Calculated properties

[DFT (r2SCAN)] tetragonal Sr2Pt4Zn3Sn (P-4m2): ħω_p = 4.38 eV, root-mean-square Fermi velocity = 6.78 ×10⁵ m/s, bulk resistivity × electron mean free path = 17.9 ×10⁻¹⁶ Ω m², minimum plasma frequency = 3.24 eV, max. plasma freq. = 4.85 eV, product of resistivity and electron mean free path along the most favourable axis = 14.7 ×10⁻¹⁶ Ω m²
[r2SCAN+rVV10] Ni2CuBi4 (Cmcm): ħω_p = 3.64 eV, root-mean-square Fermi velocity = 5.64 ×10⁵ m/s, bulk resistivity × electron mean free path = 23.1 ×10⁻¹⁶ Ω m², minimum plasma frequency = 2.82 eV, max. plasma freq. = 4.74 eV, product of resistivity and electron mean free path along the most favourable axis = 14.4 ×10⁻¹⁶ Ω m²
[r2SCAN+rVV10] IrNb4Se10 (P-1): ħω_p = 1.38 eV, root-mean-square Fermi velocity = 2.13 ×10⁵ m/s, bulk resistivity × electron mean free path = 59.5 ×10⁻¹⁶ Ω m², minimum plasma frequency = 0.41 eV, max. plasma freq. = 2.18 eV, product of resistivity and electron mean free path along the most favourable axis = 25.3 ×10⁻¹⁶ Ω m²
[DFT (r2SCAN)] Sc5TeSe4 (Immm): ħω_p = 4.76 eV, root-mean-square Fermi velocity = 5.44 ×10⁵ m/s, bulk resistivity × electron mean free path = 12.6 ×10⁻¹⁶ Ω m², minimum plasma frequency = 4.35 eV, max. plasma freq. = 5.33 eV, product of resistivity and electron mean free path along the most favourable axis = 10.3 ×10⁻¹⁶ Ω m²
[DFT (r2SCAN)] orthorhombic Ni3Cu (Pmm2): ħω_p = 6.05 eV, root-mean-square Fermi velocity = 4.12 ×10⁵ m/s, bulk resistivity × electron mean free path = 7.24 ×10⁻¹⁶ Ω m², minimum plasma frequency = 5.71 eV, max. plasma freq. = 6.57 eV, product of resistivity and electron mean free path along the most favourable axis = 5.66 ×10⁻¹⁶ Ω m²
[r2SCAN+rVV10] monoclinic Sn2PO4 (C2): ħω_p = 3.91 eV, root-mean-square Fermi velocity = 12.5 ×10⁵ m/s, bulk resistivity × electron mean free path = 40.2 ×10⁻¹⁶ Ω m², minimum plasma frequency = 0.35 eV, max. plasma freq. = 6.75 eV, product of resistivity and electron mean free path along the most favourable axis = 13.5 ×10⁻¹⁶ Ω m²
[DFT (r2SCAN)] tetragonal Ni2IrZn4 (I4/mmm): ħω_p = 5.01 eV, root-mean-square Fermi velocity = 6.38 ×10⁵ m/s, bulk resistivity × electron mean free path = 13.1 ×10⁻¹⁶ Ω m², minimum plasma frequency = 4.08 eV, max. plasma freq. = 6.49 eV, product of resistivity and electron mean free path along the most favourable axis = 8.10 ×10⁻¹⁶ Ω m²
[DFT (r2SCAN)] monoclinic La5Sn (C2/m): ħω_p = 3.47 eV, root-mean-square Fermi velocity = 3.53 ×10⁵ m/s, bulk resistivity × electron mean free path = 15.3 ×10⁻¹⁶ Ω m², minimum plasma frequency = 3.07 eV, max. plasma freq. = 4.00 eV, product of resistivity and electron mean free path along the most favourable axis = 11.9 ×10⁻¹⁶ Ω m²
[DFT (r2SCAN)] RhZnGa4 (I4/mcm): ħω_p = 5.09 eV, root-mean-square Fermi velocity = 6.59 ×10⁵ m/s, bulk resistivity × electron mean free path = 13.1 ×10⁻¹⁶ Ω m², minimum plasma frequency = 4.96 eV, max. plasma freq. = 5.35 eV, product of resistivity and electron mean free path along the most favourable axis = 11.8 ×10⁻¹⁶ Ω m²
[DFT (r2SCAN)] Co2As (Fm-3m): ħω_p = 5.43 eV, root-mean-square Fermi velocity = 5.29 ×10⁵ m/s, bulk resistivity × electron mean free path = 8.92 ×10⁻¹⁶ Ω m²
[DFT (r2SCAN)] SrRhPdSb2 (P4/nmm): ħω_p = 3.94 eV, root-mean-square Fermi velocity = 5.16 ×10⁵ m/s, bulk resistivity × electron mean free path = 17.7 ×10⁻¹⁶ Ω m², minimum plasma frequency = 1.24 eV, max. plasma freq. = 4.74 eV, product of resistivity and electron mean free path along the most favourable axis = 12.2 ×10⁻¹⁶ Ω m²
[DFT (r2SCAN)] hexagonal Nb2Cr3Ir (P6_3/mmc): ħω_p = 1.47 eV, root-mean-square Fermi velocity = 1.34 ×10⁵ m/s, bulk resistivity × electron mean free path = 33.0 ×10⁻¹⁶ Ω m², minimum plasma frequency = 1.43 eV, max. plasma freq. = 1.50 eV, product of resistivity and electron mean free path along the most favourable axis = 32.2 ×10⁻¹⁶ Ω m²
[DFT (r2SCAN)] monoclinic AgAuSe2 (P2_1/c): ħω_p = 2.05 eV, root-mean-square Fermi velocity = 3.87 ×10⁵ m/s, bulk resistivity × electron mean free path = 48.4 ×10⁻¹⁶ Ω m², minimum plasma frequency = 1.19 eV, max. plasma freq. = 3.09 eV, product of resistivity and electron mean free path along the most favourable axis = 22.6 ×10⁻¹⁶ Ω m²
[DFT (r2SCAN)] trigonal Zr4Al2CN (P-3m1): ħω_p = 3.53 eV, root-mean-square Fermi velocity = 4.31 ×10⁵ m/s, bulk resistivity × electron mean free path = 18.7 ×10⁻¹⁶ Ω m², minimum plasma frequency = 3.05 eV, max. plasma freq. = 3.74 eV, product of resistivity and electron mean free path along the most favourable axis = 17.7 ×10⁻¹⁶ Ω m²
[r2SCAN+rVV10] monoclinic SiTeSe (C2/m): ħω_p = 3.74 eV, root-mean-square Fermi velocity = 6.77 ×10⁵ m/s, bulk resistivity × electron mean free path = 30.8 ×10⁻¹⁶ Ω m², minimum plasma frequency = 0.41 eV, max. plasma freq. = 6.30 eV, product of resistivity and electron mean free path along the most favourable axis = 12.3 ×10⁻¹⁶ Ω m²
[DFT (r2SCAN)] orthorhombic Ba8Au3N (C222): ħω_p = 1.18 eV, root-mean-square Fermi velocity = 1.98 ×10⁵ m/s, bulk resistivity × electron mean free path = 77.1 ×10⁻¹⁶ Ω m², minimum plasma frequency = 0.96 eV, max. plasma freq. = 1.32 eV, product of resistivity and electron mean free path along the most favourable axis = 64.7 ×10⁻¹⁶ Ω m²